DFT results

gaseous S(NHMe)(NEtMe)⁺, doublet, cation of: (ethylmethylamido)(methylamido)sulfur by ωB97X-D3(BJ) -> zero point energy (ZPE) 4.562 eV